CHCHCC* → C2H2* + C2* on Si-terminated CoSi2(111); harmonic transition-state theory on r2SCAN+rVV10//rev-vdW-DF2 (remark: the same calculation in rev-vdW-DF2 missed its lab check on barriers); lg(k_fwd/s⁻¹) at 200 °C 3.2; lg(k_fwd/s⁻¹) at 300 °C 5.0; lg(k_fwd/s⁻¹) at 400 °C 6.2; log10 of the backward rate constant in site⁻¹ s⁻¹ at 300 °C and unit coverages 4.8
the reaction Me-amd* + CH3OH* → HMe-amd* + CH3O* on Rh(111), HMe-amd: N,N'-dimethylacetamidine, Me-amd: N,N'-dimethylacetamidinate; harmonic transition-state theory on r2SCAN+rVV10//rev-vdW-DF2 (remark: the same calculation in rev-vdW-DF2 missed its lab check on barriers; the slab's lower magnetic state isn't used); lg(k_f/s⁻¹) at 200 °C, site-normalised, unit coverages 10.3; lg(k_f/s⁻¹) at 300 °C, site-normalised, unit coverages 10.3; lg(k_f/s⁻¹) at 400 °C, site-normalised, unit coverages 10.3; log10 of the backward rate constant in site⁻¹ s⁻¹ at 300 °C and unit coverages 10.9
hydrogen transfer from adsorbed Mo(OH)Cl4 to the Si-terminated (10-11) surface of hexagonal MoSi2 to form adsorbed MoOCl4; harmonic transition-state theory on rev-vdW-DF2 (remark: this method missed its lab check on barriers; the surface itself rearranges); lg(k_fwd/s⁻¹) at 200 °C 5.4; lg(k_fwd/s⁻¹) at 300 °C 6.8; lg(k_fwd/s⁻¹) at 400 °C 7.8; log10 of the backward rate constant in site⁻¹ s⁻¹ at 300 °C and unit coverages 1.9
reaction Al(CH3CH(CH2)CH3)2(CH3CH(CH3)O)* → Al(CH3CH(CH2)CH3)2* + CH3CH(CH3)O* on Al-terminated Al3Ti(110); harmonic transition-state theory on rev-vdW-DF2 (remark: this method missed its lab check on barriers); lg(k_fwd/s⁻¹) at 200 °C 5.3; lg(k_fwd/s⁻¹) at 300 °C 6.5; lg(k_fwd/s⁻¹) at 400 °C 7.4; log10 of the backward rate constant in site⁻¹ s⁻¹ at 300 °C and unit coverages 7.6; log10 of the reactive sticking coefficient at 300 °C 0.0
the reaction MoO2I* → MoOI* + O* on Mo(110); harmonic transition-state theory on optB88-vdW//rev-vdW-DF2 (remark: the same calculation in rev-vdW-DF2 missed its lab check on barriers; a bond is so stretched that an adsorbate may be little more than its pieces; the saddle has no imaginary mode on a rigid slab; an earlier saddle may be higher); lg(k_fwd/s⁻¹) at 200 °C 9.9; lg(k_fwd/s⁻¹) at 300 °C 10.4; lg(k_fwd/s⁻¹) at 400 °C 10.7
*SiH2 → *SiH + *H over Ru(10-15); harmonic transition-state theory on r2SCAN+rVV10//rev-vdW-DF2 (remark: the same calculation in rev-vdW-DF2 missed its lab check on barriers); lg(k_fwd/s⁻¹) at 200 °C 12.5; lg(k_fwd/s⁻¹) at 300 °C 12.6; lg(k_fwd/s⁻¹) at 400 °C 12.7; log10 of the backward rate constant in site⁻¹ s⁻¹ at 300 °C and unit coverages 3.3
surface reaction Nb(CH3)3Cl2* + H* → Nb(CH3)2Cl2* + CH4* on the Si-terminated NbSi2(10-12) surface; harmonic transition-state theory on RPBE//rev-vdW-DF2; lg(k_f/s⁻¹) at 200 °C, site-normalised, unit coverages 6.0; lg(k_f/s⁻¹) at 300 °C, site-normalised, unit coverages 7.4; lg(k_f/s⁻¹) at 400 °C, site-normalised, unit coverages 8.3
surface reaction SiCl2OCH(CH2N(CH3)2)(CH3)(ads) → dmap(ads) + SiCl2(ads) on Ni/Si-terminated NiSi(111), dmap: 1-dimethylamino-2-propoxide; harmonic transition-state theory on RPBE//rev-vdW-DF2; lg(k_fwd/s⁻¹) at 200 °C 7.3; lg(k_fwd/s⁻¹) at 300 °C 8.2; lg(k_fwd/s⁻¹) at 400 °C 8.8; log10 of the backward rate constant in site⁻¹ s⁻¹ at 300 °C and unit coverages 3.4
the reaction Al(C2H5)2* → Al(C2H5)* + C2H5* on Al-terminated RuAl(100); harmonic transition-state theory on rev-vdW-DF2 (remark: this method missed its lab check on barriers); lg(k_fwd/s⁻¹) at 200 °C 7.5; lg(k_fwd/s⁻¹) at 300 °C 8.4; lg(k_fwd/s⁻¹) at 400 °C 9.0; log10 of the backward rate constant in site⁻¹ s⁻¹ at 300 °C and unit coverages 9.9
reaction TiCpCl3* + Al(CH3)3* → Al(CH3)3Cl* + TiCpCl2* on Al-terminated γ-TiAl(110); harmonic transition-state theory on rev-vdW-DF2 (remark: this method missed its lab check on barriers; only an estimate, as no saddle converged); lg(k_f/s⁻¹) at 200 °C, site-normalised, unit coverages 7.9; lg(k_f/s⁻¹) at 300 °C, site-normalised, unit coverages 8.5; lg(k_f/s⁻¹) at 400 °C, site-normalised, unit coverages 8.8; log10 of the backward rate constant in site⁻¹ s⁻¹ at 300 °C and unit coverages 3.7
the reaction Ti(CH3CH(CH3)O)(NH3)* → Ti(CH3CH(CH3)OH)(NH2)* on N/Ti-terminated TiN(100); harmonic transition-state theory on rev-vdW-DF2 (remark: this method missed its lab check on barriers; a reactant or product has no intact minimum); lg(k_fwd/s⁻¹) at 200 °C -0.4; lg(k_fwd/s⁻¹) at 300 °C 1.7; lg(k_fwd/s⁻¹) at 400 °C 3.3
reaction SiN(CH3)2* → N(CH3)2* + Si* on Si-terminated C49-TiSi2(021) (axes a < c < b); harmonic transition-state theory on rev-vdW-DF2 (remark: this method missed its lab check on barriers); lg(k_fwd/s⁻¹) at 200 °C 4.9; lg(k_fwd/s⁻¹) at 300 °C 6.1; lg(k_fwd/s⁻¹) at 400 °C 7.0; log10 of the backward rate constant in site⁻¹ s⁻¹ at 300 °C and unit coverages 6.6
dissociation step *CCCC → *CCC + *C on the Si-terminated (10-12) facet of TaSi2; harmonic transition-state theory on rev-vdW-DF2 (remark: this method missed its lab check on barriers; the surface itself rearranges); lg(k_fwd/s⁻¹) at 200 °C -3.9; lg(k_fwd/s⁻¹) at 300 °C -0.9; lg(k_fwd/s⁻¹) at 400 °C 1.3
elementary step CH3CH(CH3)NC(CH3)N* + O* → CH3C(CH3)NC(CH3)N* + OH* on Cu(111); harmonic transition-state theory on r2SCAN+rVV10//rev-vdW-DF2 (remark: the same calculation in rev-vdW-DF2 missed its lab check on barriers); lg(k_f/s⁻¹) at 200 °C, site-normalised, unit coverages 2.9; lg(k_f/s⁻¹) at 300 °C, site-normalised, unit coverages 4.7; lg(k_f/s⁻¹) at 400 °C, site-normalised, unit coverages 5.9; log10 of the backward rate constant in site⁻¹ s⁻¹ at 300 °C and unit coverages 2.0
the reaction cyclo[C(CH2CH3)(SiI3)CHCHCHCH]* → (EtCp)* + SiI3* on Ni-terminated δ-Ni2Si(100) (axes b < a < c); harmonic transition-state theory on r2SCAN+rVV10//rev-vdW-DF2 (remark: the same calculation in rev-vdW-DF2 missed its lab check on barriers; the path may rise further; only an estimate, as no saddle converged; further bonds break past the saddle); lg(k_fwd/s⁻¹) at 200 °C 8.7; lg(k_fwd/s⁻¹) at 300 °C 9.3; lg(k_fwd/s⁻¹) at 400 °C 9.7; log10 of the backward rate constant in site⁻¹ s⁻¹ at 300 °C and unit coverages -14.4; log10 of the reactive sticking coefficient at 300 °C 0.0
surface reaction W(CH3)2_ads + H_ads → W(CH3)_ads + CH4_ads on Si-terminated tetragonal WSi2(112); harmonic transition-state theory on optB88-vdW//rev-vdW-DF2 (remark: the same calculation in rev-vdW-DF2 missed its lab check on barriers; a much lower path may exist); lg(k_f/s⁻¹) at 200 °C, site-normalised, unit coverages 0.4; lg(k_f/s⁻¹) at 300 °C, site-normalised, unit coverages 2.8; lg(k_f/s⁻¹) at 400 °C, site-normalised, unit coverages 4.5; log10 of the backward rate constant in site⁻¹ s⁻¹ at 300 °C and unit coverages 0.8